DFT results

Q: What does r2SCAN give for Mn-site Sr (SrMn) in cubic perovskite CsMnCl3 (1 in 8)?
A: The net spin magnetisation per cell is 5 μ_B and the largest local magnetic moment (spin contribution) is 4.554 μ_B.

Task: estimate the LDA result for Y substituting for Ca in RbCaH3 in Pm-3m (25% Y) (remark: doubtful).
Answer: net spin magnetisation per cell 0.097 μ_B and largest local magnetic moment (spin contribution) 0.058 μ_B

Task: estimate the r2SCAN result for Cr-site Al (AlCr) in barium chromium sulfide BaCrS2 in P4/nmm, tetragonal (1 in 8) (remark: doubtful: the moment doesn't fit the electron count, so bands are partly filled on this k-mesh).
Answer: net spin magnetisation per cell 3.669 μ_B and largest local magnetic moment (spin contribution) 3.524 μ_B

Task: estimate the PBEsol result for Ce-site Ba (BaCe) in potassium cerium sulfide KCeS2 in R-3m, rhombohedral (1 in 7).
Answer: net spin magnetisation per cell 5 μ_B and largest local magnetic moment (spin contribution) 0.800 μ_B

Task: estimate the r2SCAN result for In-site Si (SiIn) (site 1 of 3) in In3Ga3B2As8 in Pm, monoclinic (1 in 6) (remark: doubtful).
Answer: net spin magnetisation per cell 0.407 μ_B and largest local magnetic moment (spin contribution) 0.085 μ_B

Task: estimate the HSE06 result for Gd-site Zr (ZrGd) (site 1 of 2) in gadolinium oxide Gd2O3 in Ia-3, cubic (1 in 16) (remark: doubtful).
Answer: net spin magnetisation per cell 104.5 μ_B and largest local magnetic moment (spin contribution) 6.845 μ_B

Q: What does DD-PBE0 give for Cd-site Ga (GaCd) in lead cadmium sulfide Pb5CdS6 in P-3m1, trigonal (1 in 4) (remark: doubtful)?
A: The net spin magnetisation per cell is 0.500 μ_B and the largest local magnetic moment (spin contribution) is 0.134 μ_B.

Q: What does PBEsol give for a neutral missing P atom (VP) (site 4 of 6) in indium gallium aluminum phosphide In4GaAlP6 in P3m1, trigonal (48-atom cell) (remark: doubtful)?
A: The net spin magnetisation per cell is 0.109 μ_B and the largest local magnetic moment (spin contribution) is 0.015 μ_B.